First-principles data

| crystal | space group | functional | remark | energy of mixing ΔE_mix (reference states: Cs4IrO4 and Cs4IrS4, both in space group C2/m) [meV/atom] |
|---|---|---|---|---|
| triclinic IrCs4S2O2 | P-1, triclinic | PBEsol | doubtful: the cell and its end members may not have kept one structure | -15.35 |